## triclinic lithium manganese borate (P-1)
r2SCAN+U results
net magnetic moment: 0.0 μB per atom

## orthorhombic Rb2Cu2TiSe4 (P222)
r2SCAN meta-GGA results
formation energy: -1.1 eV per atom

## Be (P63/mmc), no spin
DFT (PBE) results
formation energy: 0.0 eV per atom

## cotunnite-type titania
r2SCAN meta-GGA results
bulk modulus: 169 GPa
expt.: TiO2 (tetragonal): bulk modulus 206 GPa (polycrystal, 293 K)

## monoclinic CaGe2O5
r2SCAN meta-GGA results
net magnetic moment: 0.0 μB per atom

## LiBiO2 (I4mm)
r2SCAN meta-GGA results
net magnetic moment: 0.0 μB per atom

## rhombohedral NiMo2O7 (R-3)
r2SCAN meta-GGA results
volume: 18 Å³ per atom

## Ac2NiMnO6 (I4/m)
r2SCAN+U results
volume: 12 Å³ per atom

## cubic Rb2CuScF6 (Fm-3m)
r2SCAN meta-GGA results
density: 4.25 g/cm³
cohesive energy: 4.62 eV/atom

## hexagonal RbGe2 (P63/mmc)
r2SCAN meta-GGA results
density: 4.35 g/cm³
energy above competing phases: 61 meV/atom
cohesive energy: 2.96 eV/atom
states at Fermi level: 0.38 per eV per atom

## rhombohedral SrPbHf2O6 (R3)
r2SCAN+rVV10 results
formation energy: -3.3 eV per atom

## monoclinic (H2OCl)(SO3Cl) (Cm)
r2SCAN+D4 results
formation energy: -0.8 eV per atom

## monoclinic LuThTeBr5 (Pm)
HSE06 hybrid DFT results
calculated band gap: 2.3 eV

## LiH7S4O16 (P-1)
r2SCAN+rVV10 results
formation energy: -1.3 eV per atom

## rhombohedral Mn2NiAuSb2 (R3m)
r2SCAN meta-GGA results
density: 8.65 g/cm³
energy above competing phases: 15 meV/atom
cohesive energy: 3.56 eV/atom
states at Fermi level: 0.19 per eV per atom

## Li2(N3)Cl (Pmc21)
DFT (PBE) results
calculated band gap: 4.6 eV

## Ba2AsCl (I41/amd)
HSE06 hybrid DFT results
calculated least direct gap: 1.13 eV

## LaS2 (Pnma)
HSE06 hybrid DFT results
calculated band gap: 1.3 eV

## trigonal Si4As2Te3 (P-3)
r2SCAN+rVV10 results
formation energy: -0.1 eV per atom

## B2O3 (Fdd2)
r2SCAN meta-GGA results
density: 1.92 g/cm³
energy above competing phases: 55 meV/atom
cohesive energy: 6.67 eV/atom
expt.: B2O3 (amorphous): density 1.8 g/cm³ (ambient conditions); B2O3 (phase not stated): cohesive energy 748.81 kcal/mol, or 6.4943 eV per atom (single crystal, 0 K)

## monoclinic LiMnPd2O6 (C2/m)
r2SCAN+U results
remark: the magnetic order is undecided
net magnetic moment: 0.4 μB per atom

## tetragonal Ba2FeWO6 (I4/mmm)
r2SCAN+U results
density: 7.44 g/cm³

## hexagonal thallium(I) fluoride (P63/mmc)
r2SCANh results
formation energy: -1.8 eV per atom
expt.: TlF (rhomb, Pbcm): formation enthalpy -325.5 kJ/mol (298 K)

## orthorhombic Be2As2O7 (Cmmm)
r2SCAN+rVV10 results
formation energy: -1.8 eV per atom

## orthorhombic EuIrGe2 (Cmcm)
r2SCAN meta-GGA results
bulk modulus: 87 GPa

## Zr3O5Te (Pmmn)
r2SCAN+rVV10 results
density: 6.38 g/cm³
energy above competing phases: 37 meV/atom
cohesive energy: 7.16 eV/atom

## trigonal ferrous fluoride (P-3m1)
r2SCAN+U+rVV10 results
density: 4.37 g/cm³
energy above competing phases: 73 meV/atom
expt.: FeF2 (rutile, P42/mnm): density 4.28 g/cm³

## orthorhombic Mg2HfO4 (Imma)
HSE06 hybrid DFT results
calculated band gap: 6.0 eV

## tetragonal CaNdAlO4 (P4/nmm)
r2SCAN+rVV10 results
density: 5.56 g/cm³
energy above competing phases: 19 meV/atom
expt.: CaNdAlO4 (K2NiF4 type, I4/mmm): density 5.52 g/cm³

## tetragonal Na4Au2O (I4/mmm)
r2SCAN meta-GGA results
formation energy: -0.7 eV per atom

## monoclinic CaSnO2(OH)2 (P21/c)
r2SCAN+rVV10 results
volume: 10 Å³ per atom

## rhombohedral SiB4O8 (R3)
r2SCAN meta-GGA results
density: 1.22 g/cm³
energy above competing phases: 56 meV/atom
cohesive energy: 6.61 eV/atom